Simulation summary

1. cubic BaZrO3(110)/perovskite LaLuO3(001) interface: r2SCAN+rVV10 with HSE06 band edges valence-band offset (BaZrO3 minus LaLuO3) -0.333 eV, conduction-band offset (BaZrO3 minus LaLuO3) -2.21 eV
2. cubic CaO(100)/orthorhombic Bi2TeO6(010) interface: r2SCAN+rVV10 with HSE06 band edges valence-band offset (CaO minus Bi2TeO6) -0.0519 eV, conduction-band offset (CaO minus Bi2TeO6) 2.29 eV
3. hexagonal ZnO(0001)A/cubic Si(111) interface, coincidence cell 2: r2SCAN+rVV10 with HSE06 band edges valence-band offset (ZnO minus Si) -1.04 eV, conduction-band offset (ZnO minus Si) 0.362 eV; vs measured: the interface of ZnO with Si: valence band offset = 3.37 eV (Si's edge is the higher, film, B-doped hydrogenated microcrystalline Si on Al-doped ZnO, corrected for band bending, hard X-ray photoelectron spectroscopy)
4. P-3m1 SnSe2(0001) on Fm-3m PoO2(111): r2SCAN+rVV10 with HSE06 band edges valence-band offset (SnSe2 minus PoO2) 0.0378 eV